Simulation summary

non-crystalline Si2N2O with functional groups at areal densities of 1.7 nm⁻² (NH2), 3.4 nm⁻² (OH) and 3.4 nm⁻² (NH), etch step (*N)(*O)2Si(NH2) + HF(g) → (*O)2SiF(NH2) + *NH (HF breaking the Si-N back bond), Si site with initial bond lengths Si-O 1.63, 1.64 Å and Si-N 1.71, 1.72 Å, breaking the 1.72 Å bond, 1.18 nm² cell by r2SCAN+rVV10 (remark: one patch of a glass that a learned potential made; one site of one small amorphous model; the surface is metastable, as it has a lower form) → Hirshfeld charge of the reacting Si atom (at the transition state) 0.51 e, Hirshfeld charge of the reacting F atom (at the transition state) -0.21 e, Hirshfeld charge of the reacting H atom (at the transition state) 0.09 e